{"compound": "Ba2ZrTiO6", "space_group": "P4/mmm", "system": "at 10 GPa", "method": "LDA", "volume [Å³/atom]": 13}
{"compound": "chromium(II) bromide", "space_group": "P42/mnm", "method": "rev-vdW-DF2", "net moment [μB/atom]": 1.3}